At the HSE06+D3(BJ) level, SrIn₂O₄ (space group No. 139) shows a computed energy band gap of 2.23 eV. When SrIn2O4 (tunnel structure, Pnma) is measured, the band gap is 3.6 eV.

According to optB88-vdW, Ru₃Ni (space group No. 139) (at p = 2 GPa) has a computed energy band gap of 0.00 eV.

According to rev-vdW-DF2, Zr₂Te (space group No. 63) (under biaxial strain of -3% in the (010) plane) has a computed energy band gap of 0.00 eV.

At the r2SCAN+D3(BJ) level, face-centered cubic Rn shows a computed energy band gap of 5.52 eV.

At the r2SCAN50 level, InSb3S2Te4 (space group Pm) (+2% biaxial strain in the (001) plane, other dimensions held) shows a computed energy band gap of 2.18 eV.

According to r2SCAN+rVV10, cubic double perovskite Sr₂AlNbO₆ (under biaxial strain of +2.25% in the (111) plane) has a computed energy band gap of 3.29 eV.

According to DFT (LDA), Heusler MnCo2Si (space group Fm-3m) (+2.4% biaxial strain in the (001) plane, other dimensions held) has a computed energy band gap of 0.00 eV. As measured, unstrained MnCo2Si (full-Heusler, Fm-3m) has a band gap of 0 eV (metallic, no gap).

At the DFT-PBEsol level, Hf₃Ta₂N₅ (space group No. 12) (under biaxial strain of +2.4% in the (001) plane) shows a computed energy band gap of 0.00 eV.